| crystal | symmetry | case | functional | remark | result |
|---|---|---|---|---|---|
| Al7As2Sb5 | Cm | neutral Al vacancy (site 2 of 7), 42 atoms/cell | EV93 | doubtful: the moment doesn't fit the electron count, so bands are partly filled on this k-mesh | total spin magnetic moment of the cell 1.245 μB; maximum site-projected spin moment 0.173 μB |
| alpha-MoO3 | - | Fe-on-Mo substitution, Fe doping level: 12.5% | rVV10 | - | total spin magnetic moment of the cell 2 μB; maximum site-projected spin moment 1.152 μB |
| Ag2Ga2Se3Po | C2 | As-on-Se substitution (site 1 of 2), substituted fraction x = 1/12 | DFT-LDA | doubtful | total spin magnetic moment of the cell 0.196 μB; maximum site-projected spin moment 0.070 μB |
| aluminum chloride (AlCl3) | R-3 | neutral Li in an interstitial position, 32 atoms/cell | r²SCAN+rVV10 | doubtful | total spin magnetic moment of the cell 0.996 μB |
| delafossite CuGaO2 | R-3m | Au substituting for Ga, 14.3% Au | GGA-PBEsol | - | total spin magnetic moment of the cell 2 μB; maximum site-projected spin moment 0.731 μB |
| HfSnO4 | Cmmm | Bi substituting for Sn, 1 in 8 | GGA-PBEsol | - | total spin magnetic moment of the cell 0.926 μB; maximum site-projected spin moment 0.144 μB |
| CaInO2Cl | C2/m | neutral In vacancy, 30 atoms/cell | GGA-PBEsol | - | total spin magnetic moment of the cell 3 μB; maximum site-projected spin moment 0.706 μB |
| In4NP3 | Amm2 | neutral In vacancy (next to 4 P), 32 atoms/cell | r²SCAN+rVV10 | doubtful: the moment doesn't fit the electron count, so bands are partly filled on this k-mesh | total spin magnetic moment of the cell 0.778 μB; maximum site-projected spin moment 0.094 μB |
| BaYBSe4 | P21/m | I-on-Se substitution (site 1 of 3), substituted fraction x = 1/16 | optB88-vdW | - | total spin magnetic moment of the cell 1 μB; maximum site-projected spin moment 0.311 μB |
| Mg3VO4 | Pm-3m | Mo substituting for V, 1 in 4 | LAK | - | total spin magnetic moment of the cell 0.999 μB; maximum site-projected spin moment 2.588 μB |
| beta-InSe | - | Ta-on-Se substitution, substituted fraction x = 1/16 | GGA-PBEsol | doubtful: the moment doesn't fit the electron count, so bands are partly filled on this k-mesh | total spin magnetic moment of the cell 0.808 μB; maximum site-projected spin moment 0.342 μB |
| rubidium tin antimonide (Rb2SnSb2) | C2/c | Si-on-Sb substitution, substituted fraction x = 1/12 | GGA-PBEsol | - | total spin magnetic moment of the cell 1 μB; maximum site-projected spin moment 0.311 μB |